DFT results

Formula & System & Theory & Remark & Sb(5p) character of the attached electron's orbital at the anion's equilibrium geometry [%] & N(2p) character of the attached electron's orbital at the anion's equilibrium geometry [%] & H(1s) character of the attached electron's orbital at the anion's equilibrium geometry [%] & rms radius of the added electron's orbital at the anion equilibrium geometry [angstrom] \\
\hline
gaseous SbH(NEtMe)2 & name: bis(ethylmethylamido)hydridoantimony & ωB97M-V//ωB97X-D3(BJ) & the ion is at best metastable & 64 & 25 & 5 & 2.3 \\